Simulation summary

Within r²SCAN, heavily tellurium-doped 3C-SiC (F-43m, doping concentration 1.5×10²¹ cm⁻³, 3.12% C-site substitution) (non-SOC calculation, ordered array of neutral impurities, host at its undoped r2SCAN lattice constants) (remark: not checked against measurements) is found to have a spectral weight kept by the unfolded band (at the Fermi surface) of 56 %, a share of the band on Te (at the Fermi surface) of 5.5 % and a share of the band on the replaced atom before doping (at the Fermi surface) of 0.9 %.
2H-WS2:Nb (P63/mmc, [Nb] = 7.7×10²⁰ cm⁻³, 4.17% of W sites) (layered bulk, periodic dopants (q = 0), undoped r2SCAN+rVV10 cell, w/o SOC) was studied in r2SCAN on r2SCAN+rVV10 geometries (remark: the same calculation in HSE06 missed its lab check), where its optical effective mass along c (undoped host with as many holes in rigid bands) equals 0.957 m_e and its optical effective mass perpendicular to c (undoped host with as many holes in rigid bands) equals 0.728 m_e.
the Σ3 (111)[1-10] symmetric tilt grain boundary in bcc Mo was studied in r²SCAN, where its radius of the largest interstitial hole, to the nearest nucleus equals 2.10 Å.
hfac* + NH3* → Hhfac* + NH2* on Cu(111) (Hhfac: hexafluoroacetylacetone (enol), hfac: hexafluoroacetylacetonate) was studied in harmonic transition-state theory on r2SCAN+rVV10//rev-vdW-DF2 (remark: the same calculation in rev-vdW-DF2 missed its lab check on barriers; a lower minimum lies just before the saddle), where its log10 of the forward rate constant in s⁻¹ (200 °C, per site at unit coverages) equals 1.9, its log10 of the forward rate constant in s⁻¹ (300 °C, per site at unit coverages) equals 3.6 and its log10 of the forward rate constant in s⁻¹ (400 °C, per site at unit coverages) equals 4.8.
wz-Al0.75Sc0.25N with a cation-site Ga concentration of 8.33% ((0001) thin film under -2% biaxial strain, one quasirandom Al32Sc12Ga4N48 supercell) was studied in HSE06 on r2SCAN+rVV10 geometries (remark: this method missed its lab check), where its calculated band gap (counting any defect levels) equals 4.97 eV.
gaseous Si(NEtMe)(OMe)3 (name: (ethylmethylamino)trimethoxysilane) was studied in ωB97X-D3(BJ), where its zero-point energy equals 6.582 eV.
The reaction O-H* + MoO2Cl2 → O-MoO2Cl* + HCl at a full inhibitor layer of acetic acid (bound by AcOH + OH* → C2H3O2* + H2O; 3.4 per nm²), less one molecule per cell, on amorphous SiO2 with 4.1 OH per nm² (1.45 nm² cell, gas at 10 Pa) was studied in transition-state theory on r2SCAN+rVV10 (remark: not checked against measurements; an unconfirmed saddle; one patch of a glass that a learned potential made; the slab has a lower form; with estimated vibrations), where its Arrhenius activation energy of the reaction from the adsorbed state (400 °C) equals 0.74 eV, its log10 of the prefactor of the reaction from the adsorbed state in s⁻¹ (400 °C) equals 13.2, its log10 of the rate constant of the reaction from the adsorbed state in s⁻¹ (400 °C) equals 7.7, its log10 of the reverse rate constant in s⁻¹ (400 °C) equals 11.0 and its log10 of the reaction probability per collision (400 °C) equals -3.7.
decomposition of adsorbed CH3CH to adsorbed CH3 and adsorbed CH on the Rh(211) surface was studied in harmonic transition-state theory on rev-vdW-DF2 (remark: this method missed its lab check on barriers), where its log10 of the forward rate constant in s⁻¹ (200 °C) equals 3.8, its log10 of the forward rate constant in s⁻¹ (300 °C) equals 5.3, its log10 of the forward rate constant in s⁻¹ (400 °C) equals 6.4 and its log10 of the backward rate constant in s⁻¹ (300 °C, per site at unit coverages) equals 1.2.
The ligand transfer F* + Hhfac → hfac* + HF, which hands hfac to the added Hf atom (originally bonded to 6 F) on HfF4(100) carrying one additional HfF4 formula unit (1.52 nm² surface cell) was studied in transition-state theory on rev-vdW-DF2//r2SCAN+rVV10 (remark: r2SCAN+rVV10 missed its lab check on barriers; a lower path may exist; the products lie above the transition state), where its log10 of the rate constant of crossing the barrier in s⁻¹ (from the adsorbed state, 150 °C) equals 2.7, its log10 of the rate constant of crossing the barrier in s⁻¹ (from the adsorbed state, 250 °C) equals 4.7 and its log10 of the rate constant of crossing the barrier in s⁻¹ (from the adsorbed state, 350 °C) equals 6.0.
Within rev-vdW-DF2 on r2SCAN+rVV10 geometries, one Ti atom on free-standing monolayer 1H-MoS2 with one S vacancy in the upper face, at 6% biaxial tension (remark: not checked against measurements; leaving the opening costs more) is found to have a barrier to pass through the sheet from where it lands (from above) of 1.00 eV, a barrier to pass through the sheet from where it lands (from below) of 1.00 eV and a barrier to pass through the sheet from its deepest site of 1.21 eV.
Within HSE06 ΔSCF on r2SCAN+rVV10 geometries, a Hf atom (in Cl3Hf; bonded to 3 Cl, and to O of the surface) of the adsorbed product of the step O-H* + HfCl4 → O-HfCl3* + HCl on Si0.5Ge0.5(100) surface with OH bound to the Si atom and H to the Ge atom of each dimer, on alternating sides of the row (surface concentration Γ = 0.82 nm⁻²) (remark: not checked against measurements; one random arrangement of the alloy; the product may have lower forms; less sure, as electrons probably drifted into a level that the hole pulls down; less sure for a transition metal in a compound) is found to have a core-level Hf 4f7/2 binding-energy shift (relative to Hf bonded to 4 Cl in gaseous HfCl4) of -2.28 eV.
Within ωB97M-V/SMD//B3LYP-D4, Si-O acid hydrolysis of Si(CH3)3-OSi(CH3)3 by H3O⁺(aq) (extra explicit H2O: 3, etchant: 1 mol/L, pathway: direct, no adduct) (remark: this method missed its lab check; a structure keeps a stray imaginary mode; probably too high, as the hydronium must stay beside the bond) is found to have a Gibbs energy barrier at 25 °C (largest rise from the reactants or any minimum reached first) of 83.5 kJ/mol, a log10 of the Eyring rate per bond in s⁻¹ (25 °C, 1 mol/L of etchant) of -1.8 and a log10 of the second-order Eyring rate constant per bond in L mol⁻¹ s⁻¹ (25 °C, dilute limit) of -1.8.
A surface Ru atom (bonded to 9 Ru, and to Cl and Si of the adsorbate; level with the adsorbate-free surface's top heavy atom) beside intact adsorbed SiCl2 on bare Ru(0001) (coverage 0.99 per nm²) was studied in r2SCAN on r2SCAN+rVV10 geometries (remark: at best metastable, as a reacted form is lower), where its Bader charge of Ru (ground state) equals 0.09 e and its Bader charge of Ru (with the core hole, counting its charge) equals -0.20 e.
2H-MoSe2:Re (P63/mmc, [Re] = 3.2×10²⁰ cm⁻³, 2% of Mo sites) (layered bulk, periodic dopants (q = 0), undoped r2SCAN+rVV10 cell, w/o SOC) was studied in LAK on r2SCAN+rVV10 geometries (remark: not checked against measurements), where its shift of the valence band edge on doping (aligned at the host's cores) equals -0.018 eV, its spectral weight kept by the valence band edge equals 99 %, its share of the valence band edge on Re equals 1.0 %, its spin splitting of the valence band edge (minority minus majority) equals 0.015 eV, its shift of the conduction band edge on doping (aligned at the host's cores) equals -0.028 eV and its spectral weight kept by the conduction band edge equals 91 %.
a single H adatom on bare rutile TiO2(110) was studied in transition-state theory on HSE06//r2SCAN+rVV10 (remark: the same calculation in r2SCAN+rVV10 missed its lab check on barriers; the program warned about an electronic state; may depend on the cell and k-mesh; depends on the slab's thickness; the prefactor is assumed, and may be tenfold off), where its rate per path of hopping in the second easiest direction (25 °C) equals 5.3e-26 s⁻¹, its rate per path of hopping in the second easiest direction (100 °C) equals 3e-18 s⁻¹, its rate per path of hopping in the second easiest direction (250 °C) equals 2.2e-09 s⁻¹ and its rate per path of hopping in the second easiest direction (400 °C) equals 0.00019 s⁻¹.
Within ωB97M-V/C-PCM//B3LYP-D4, the aqueous cleavage of the Si-N bond of Si(NH2)2(OH)-NHSiH3 (a cluster model of silicon nitride) by H2F3⁻ (3 further explicit waters, etchant at 1 mol/L, associative path) (remark: this method missed its lab check) is found to have a Gibbs energy of the third intermediate relative to the separated reactants (adduct, 25 °C) of -63.7 kJ/mol, a Gibbs energy of the fourth intermediate relative to the separated reactants (adduct, 25 °C) of -17.7 kJ/mol, a Gibbs energy of the fifth transition state relative to the separated reactants (H transfer, 25 °C) of -11.0 kJ/mol, a Gibbs energy of the fifth intermediate relative to the separated reactants (adduct, 25 °C) of -24.2 kJ/mol, a Gibbs energy of the sixth transition state relative to the separated reactants (Si-N breaks, 25 °C) of -15.5 kJ/mol and a Gibbs energy of the product complex relative to the separated reactants (25 °C) of -62.5 kJ/mol.